Calculated properties

At the DD-PBE0 on HSE06 geometries level, substitutional Pd on the Ga site (Pd_Ga) in hexagonal gallium(III) nitride (charge -1, spin 1, about Cs symmetry, nucleus: Ga with 4 N at 1.91 to 1.95 Å, 3.19 Å from the atom with the most spin) (remark: the isotropic part lacks core polarization) shows an isotropic hf interaction constant a of ⁶⁹Ga of -9.48 MHz and a ⁶⁹Ga anisotropic hyperfine parameter b (A∥ = a + 2b) of 0.97 MHz.